* Ge(111), H-capped at every top Ge atom, with Cl in place of 4.8 H per nm², cell area 1.25 nm²: HSE06//r2SCAN+rVV10 (remark: r2SCAN+rVV10 missed its lab check on level shifts) VBM of the upper half of the slab vs. vacuum -6.09 eV, lowest unoccupied state in the upper half of the slab, referenced to the vacuum level -4.96 eV